DFT results

Ta (Im-3m), randomly placed Mg atoms on Ta sites, 12.0 per 100 lattice sites by DFT-PBEsol => typical spacing from one magnesium atom to the closest other magnesium atom 3.08 angstrom, typical nearest-neighbor distance from Mg to Ta 2.88 angstrom, typical spacing from one tantalum atom to the closest other tantalum atom 2.78 angstrom